CaSn3S4 (Pm)
functional: r2SCAN
electronic dielectric permittivity εel (r2SCAN meta-GGA): 13.43